Calculations on the InGaAlP₃ (010) surface (space group Imm2, #44) (4.0 Å film) with GGA-PBE yield an average distance from each atom to its closest neighbor of 2.345 Å, an extent of the slab's atomic coordinates along the surface normal of 3.459 Å and a shortest interatomic distance of 2.302 Å. Calculations on a slab model of the (112̄0) surface of InBP₂ (about 7 Å thick (on the ordered crystal's own axes), with N for the outermost P) with GGA-PBEsol yield an average distance from each atom to its closest neighbor of 1.896 Å, a separation of the outermost nuclei along the surface normal of 5.096 Å and a nearest-neighbor distance between a substituted site and the rest of the film of 1.386 Å. With PBE+D3(BJ), we obtain for a free-standing 2D crystal of TaNbS₂Se₂ (space group Cm, #8) (2 layers) an average distance from each atom to its closest neighbor of 2.501 Å, a separation of the outermost nuclei along the surface normal of 9.482 Å and an average spacing between neighboring layers of 6.130 Å. With GGA-PBEsol, we obtain for the GaInPSb (112̄0) surface (space group R3m, #160) (8.5 Å film) an average distance from each atom to its closest neighbor of 2.461 Å, an extent of the slab's atomic coordinates along the surface normal of 7.163 Å and a shortest interatomic distance of 2.314 Å. With GGA-PBEsol, we obtain for the TiNiSi₄ (112̄0) surface (space group R3̄m, #166) (9.1 Å film) an average distance from each atom to its closest neighbor of 2.326 Å, an extent of the slab's atomic coordinates along the surface normal of 7.381 Å and a shortest interatomic distance of 2.255 Å. Calculations on the ordered TiGe₀.₅Si₁.₅ (100) surface (space group C2, #5) (8.4 Å film) with GGA-PBEsol yield an average distance from each atom to its closest neighbor of 2.535 Å, an extent of the slab's atomic coordinates along the surface normal of 6.455 Å and a shortest interatomic distance of 2.490 Å. With GGA-PBEsol, we obtain for a (100) slab of indium monobismuthide (InBi) (space group P4/nmm, #129) (14.7 Å film) an average distance from each atom to its closest neighbor of 3.131 Å, an extent of the slab's atomic coordinates along the surface normal of 12.19 Å and a shortest interatomic distance of 3.095 Å. Calculations on a slab model of the (101̄0) surface of Ta₂WN₃ (about 9 Å thick (on the ordered crystal's own axes), with As for the outermost N) with GGA-PBEsol yield an average distance from each atom to its closest neighbor of 2.152 Å, a separation of the outermost nuclei along the surface normal of 9.783 Å and a nearest-neighbor distance between a substituted site and the rest of the film of 2.636 Å. With DFT-LDA, we obtain for a (100) film of NiSi (about 10 Å thick, with Ge for the outermost Si) an average distance from each atom to its closest neighbor of 2.269 Å, a separation of the outermost nuclei along the surface normal of 9.516 Å and a nearest-neighbor distance between a substituted site and the rest of the film of 2.366 Å. Calculations on a sheet of SnGeSeTe (space group Pm) (1 layer) with rev-vdW-DF2 yield an average distance from each atom to its closest neighbor of 2.726 Å, a separation of the outermost nuclei along the surface normal of 8.680 Å, an a of 4.216 Å and a b lattice parameter of 4.555 Å. Calculations on the (11-20) surface of InGaAlAs3 (space group P3m1) (8.2 Å film) with r²SCAN yield an average distance from each atom to its closest neighbor of 2.467 Å, an extent of the slab's atomic coordinates along the surface normal of 7.077 Å and a shortest interatomic distance of 2.419 Å. Calculations on the GeSi₃C₃Sn (112̄0) surface (space group P3m1, #156) (8.5 Å film) with GGA-PBE yield an average distance from each atom to its closest neighbor of 1.957 Å, an extent of the slab's atomic coordinates along the surface normal of 8.829 Å and a shortest interatomic distance of 1.756 Å. Calculations on the (001) surface of bcc Fe (space group Im-3m) (9.9 Å film) with GGA-PBE yield an average distance from each atom to its closest neighbor of 2.441 Å, an extent of the slab's atomic coordinates along the surface normal of 8.517 Å and a shortest interatomic distance of 2.432 Å. Calculations on a (112̄0) slab of tungsten monophosphide (WP) (space group P6̄m2, #187) (9.6 Å film) with GGA-PBEsol yield an average distance from each atom to its closest neighbor of 2.421 Å, an extent of the slab's atomic coordinates along the surface normal of 8.469 Å and a shortest interatomic distance of 2.364 Å. Calculations on the IrPtGe₂ (010) surface (space group Pmc2₁, #26) (12.5 Å film) with GGA-PBE yield an average distance from each atom to its closest neighbor of 2.464 Å, an extent of the slab's atomic coordinates along the surface normal of 11.07 Å and a shortest interatomic distance of 2.430 Å. With DFT-LDA, we obtain for the BaCuTeF (100) surface (space group P4/nmm, #129) (8.6 Å film) an average distance from each atom to its closest neighbor of 2.532 Å, an extent of the slab's atomic coordinates along the surface normal of 6.918 Å and a shortest interatomic distance of 2.502 Å. Calculations on the HfPtSi (110) surface (space group Pnma, #62) (8.3 Å film) with GGA-PBEsol yield an average distance from each atom to its closest neighbor of 2.485 Å, an extent of the slab's atomic coordinates along the surface normal of 7.593 Å and a shortest interatomic distance of 2.338 Å. Calculations on the Li₂NbBiO₆ (112̄0) surface (space group R3̄, #148) (10.4 Å film) with GGA-PBEsol yield an average distance from each atom to its closest neighbor of 1.949 Å, an extent of the slab's atomic coordinates along the surface normal of 9.723 Å and a shortest interatomic distance of 1.770 Å. Calculations on the HfReS₂Te₂ (110) surface (space group Imm2, #44) (15.8 Å film) with GGA-PBE yield an average distance from each atom to its closest neighbor of 2.528 Å, an extent of the slab's atomic coordinates along the surface normal of 15.16 Å and a shortest interatomic distance of 2.343 Å. Calculations on the (100) surface of TiTaGeSi3 (space group C2) (6.4 Å film) with GGA-PBE yield an average distance from each atom to its closest neighbor of 2.564 Å, an extent of the slab's atomic coordinates along the surface normal of 4.619 Å and a shortest interatomic distance of 2.512 Å. Calculations on the α-Na₂MgPb (101̄0) surface (17.8 Å film) with GGA-PBE yield an average distance from each atom to its closest neighbor of 3.119 Å, an extent of the slab's atomic coordinates along the surface normal of 16.59 Å and a shortest interatomic distance of 2.910 Å. With DFT-LDA, we obtain for the beta-niobium subnitride (112̄0) surface (5.2 Å film) an average distance from each atom to its closest neighbor of 2.060 Å, an extent of the slab's atomic coordinates along the surface normal of 3.887 Å and a shortest interatomic distance of 2.042 Å. Calculations on the (100) surface of TaWMo (space group Fmm2) (7.9 Å film) with DFT-LDA yield an average distance from each atom to its closest neighbor of 2.594 Å, an extent of the slab's atomic coordinates along the surface normal of 6.313 Å and a shortest interatomic distance of 2.528 Å. With GGA-PBE, we obtain for the hexagonal cesium cadmium tribromide (101̄0) surface (20.5 Å film) an average distance from each atom to its closest neighbor of 3.020 Å, an extent of the slab's atomic coordinates along the surface normal of 18.19 Å and a shortest interatomic distance of 2.785 Å.